Task: estimate the HSE06 on r2SCAN geometries result for an In atom (bonded to 5 O; to 6 O without the defect; 2.56 Å from the defect) at an O vacancy (charge +2; the missing O was bonded to 3 In and 1 Ga; nearest metals In at 2.4 Å, In at 2.6 Å, Ga at 2.7 Å, In at 3.0 Å and Zn at 3.6 Å) in low-density amorphous InGaZnO$_4$ (4.75 g/cm³) (remark: such values missed their lab check, which had only other elements; a learned potential made the glass; the structure isn't a minimum in HSE06; includes a lasting rearrangement of the glass).
Answer: ¹¹⁵In quadrupolar coupling constant C_Q 140 MHz

Q: What does ωB97X-D3(BJ) give for the homogeneous gas-phase protolytic reaction between MoO$_2$Cl$_2$ and H$_2$O$_2$ producing MoO$_2$(OOH)Cl and HCl?
A: The ΔS$_r$(T = 298 K, P = 1 bar) is -15.5 J/(mol K) and the zero-point vibrational energy contribution to the heat of reaction is -9.0 kJ mol⁻¹.

Task: estimate the r2SCAN+rVV10 result for wz-AlN:Zn,Hf with 8.33% Zn and 8.33% Hf as percentages of all cation sites (stress-free, one Al$_{40}$Zn$_4$Hf$_4$N$_{48}$ SQS, homogeneous ferroelectric reversal along the path through the layered-hexagonal nonpolar reference) (remark: not checked against measurements).
Answer: polarization switching barrier 186.2 meV per formula unit, ΔE(reversed − initial), same dopant site occupancy 2.0 meV per formula unit and spontaneous polarization P$_s$ (half the switched charge along c) 125.5 μC cm⁻²

Q: What does HSE06+D3(BJ)//r2SCAN+rVV10 give for an individual rhodium atom on a bare (010)-oriented alpha-MoO$_3$ substrate (unreacted with the surface) (remark: the same calculation in r2SCAN+rVV10 missed its lab check; the program warned about an electronic state)?
A: The adsorption energy relative to the isolated gas-phase atom (positive = exothermic) is 2.91 eV.

Task: estimate the r2SCAN+rVV10 result for the band of the in-plane vibration of H bonded to three Ru (the higher in wavenumber of 2 such; one mode per cell) at the reacting site after the step NH3 → NH2* + H* (NH3 dissociates at a bond to H) on Ru(0001) with no preadsorbed species (1.0 nm² surface cell) (remark: such values missed their lab check in r2SCAN+rVV10; the product may have lower forms).
Answer: wave number (harmonic) 858 cm⁻¹ and harmonic wavenumber ν̃ of the deuterated analogue (D instead of H) 609 cm⁻¹

Q: What does transition-state theory on r2SCAN+rVV10 give for the reaction BuPO3H2 → C4H10O3P* + H* (by C-H scission; BuPO3H2 = butylphosphonic acid) on Pt (111), bare (1.07 nm² slab cell, gas phase at 10 Pa) (remark: this method missed its lab check on sticking probabilities; assumes that the H is carried off; its electronic state is in doubt; with estimated vibrations)?
A: The log10 of the net rate per site in s⁻¹ at 150 °C, ignoring competing reactions is 3.0, the log10 of the net rate per site in s⁻¹ at 250 °C, ignoring competing reactions is 4.2, the log10 of the net rate per site in s⁻¹ at 350 °C, ignoring competing reactions is 3.9 and the log10 of the net rate per site in s⁻¹ at 450 °C, ignoring competing reactions is 3.3.

Task: estimate the scalar-relativistic PBE0 result for an isolated Ru⁰–Xe⁰ atom pair (lowest state found, referenced to the free atoms) (remark: not checked against measurements).
Answer: potential energy of interaction with the atoms 1.4 Å apart 50.87 eV, potential energy of interaction with the atoms 1.5 Å apart 33.60 eV, potential energy of interaction with the atoms 1.6 Å apart 22.31 eV, potential energy of interaction with the atoms 1.8 Å apart 9.566 eV, potential energy of interaction with the atoms 2 Å apart 3.952 eV and potential energy of interaction with the atoms 2.2 Å apart 1.645 eV

Task: estimate the r2SCAN-D4//rev-vdW-DF2 result for solid Ir(C5Me5)(C6H6) (molecular solid crystallizing in P$\bar{1}$, primitive cell containing 4 formula units) (remark: the same calculation in rev-vdW-DF2 missed its lab check on differences between like compounds).
Answer: ΔE$_{sub}$ (static, no vibrations) 92.3 kJ mol⁻¹, approximate solid-to-gas enthalpy change at 298 K (static energy change − 2RT) 87.3 kJ mol⁻¹ and dispersion component (D4) of the static energy of sublimation 66.9 kJ mol⁻¹

Task: estimate the r2SCAN on r2SCAN+rVV10 geometries result for a C atom (in a molecule with no bond to the surface; bonded to 3 H and C; one of 6 alike) of intact adsorbed SiH2(NHtBu)2 on a-SiO$_2$ functionalized with OH at 4.1 groups/nm² (surface concentration Γ = 0.69 nm⁻²) (remark: one small patch, and a learned potential made the glass; the surface is metastable, as it has a lower form).
Answer: Bader charge on C in the ground state 0.11 e, net Bader charge of the core-ionized carbon atom, core-hole charge included -1.10 e, adsorbate Bader electron gain in the core-hole state (overstates charge transfer) 0.06 and max–min spread in initial-state C 1s chemical shifts among like atoms 0.52 eV

Task: estimate the optB88-vdW//rev-vdW-DF2 result for CH$_3$N* on Mo(111) (remark: the same calculation in rev-vdW-DF2 missed its lab check).
Answer: formation energy relative to CH$_4$(g), NH$_3$(g) and H$_2$(g) -0.08 eV

Q: What does LAK ΔSCF on r2SCAN geometries give for an O atom (neighbours Zn at 1.96 Å (which has 4 O), In at 2.04 Å (6 O), In at 2.23 Å (5 O); 2.63 Å from the defect) at interstitial H (charge -1; as H on metal; nearest metals In at 1.8 Å, In at 2.1 Å, Ga at 3.3 Å, Zn at 3.4 Å and In at 3.6 Å) in amorphous multicomponent oxide with In, Ga and Zn cations in a mole ratio of 2:2:1 (remark: not checked against measurements; a learned potential made the glass; usually not the lowest form at this charge; without the cell's charged background, about 0.2 eV higher per unit of positive charge)?
A: The core-electron binding energy shift ΔCEBE of O 1s from the O mean in the defect-free film is -0.95 eV.

Q: What does r2SCAN give for the Si adatom on Pt-terminated I4/mmm Pt2Si(101) (ideal cut, lowest-energy termination) (remark: not checked against measurements; this ideal face wouldn't be stable in equilibrium)?
A: The harmonic TST attempt frequency for the [010] hop is 3.4 THz and the magnitude of the imaginary frequency at the saddle point, along [010] is 2.3 THz.